DFT results

Compound & Symmetry & Case & Functional & Result \\
\hline
B20 manganese monosilicide & - & +1.5% strain along the [001] axis, no transverse cell relaxation & PBEsol & avg. NN distance r$_{NN}$ 2.276 Å; minimum first-shell distance around Mn 2.276 Å; first-shell Mn bond distance (max.) 2.781 Å \\
trigonal Y$_2$Pt$_4$In$_3$ & P$\bar{3}$m1 & using the Y$_2$Co$_4$In$_3$ cell parameters & r2SCAN & avg. NN distance r$_{NN}$ 2.748 Å; average distance from the Pt site to its first coordination shell 2.906 Å \\
SnGe2SeTe2 & P-3m1 & +3% biaxial strain in the (11-20) plane, other dimensions held & r2SCAN & avg. NN distance r$_{NN}$ 2.991 Å; minimum first-shell distance around Te 3.036 Å; first-shell Te bond distance (max.) 3.222 Å \\
W2GeSn3 & Cm & +4.5% shear strain between [010] and [001] & r2SCAN & avg. NN distance r$_{NN}$ 2.751 Å; minimum first-shell distance around Ge 2.680 Å; first-shell Ge bond distance (max.) 3.040 Å \\
NbAg4 & C2/m & on the lattice of VAg4 & PBEsol & avg. NN distance r$_{NN}$ 2.822 Å; mean distance d$_{avg}$ of the 12 nearest atoms from the Nb site 2.841 Å \\
monoclinic Hg$_3$Bi$_3$Te$_5$Se & Cm & - & r2SCAN & avg. NN distance r$_{NN}$ 2.913 Å; unit cell dimension a 7.609 Å; lattice parameter b 13.37 Å; c 7.719 Å; interaxial angle β in the conventional cell 103.8 deg; mean distance d$_{avg}$ of the 6 nearest atoms from the Hg site 3.215 Å \\
orthorhombic Cs$_2$BaTe$_2$ & Ibam & using the Cs$_2$PbTe$_2$ cell parameters & HSE06 & avg. NN distance r$_{NN}$ 3.440 Å; mean distance d$_{avg}$ of the 4 nearest atoms from the Ba site 3.289 Å \\
orthorhombic Al$_3$N$_2$P & Cmc2$_1$ & using the Ga$_3$N$_2$P cell parameters & HSE06 & avg. NN distance r$_{NN}$ 2.022 Å; average distance from the Al site to its first coordination shell 1.962 Å \\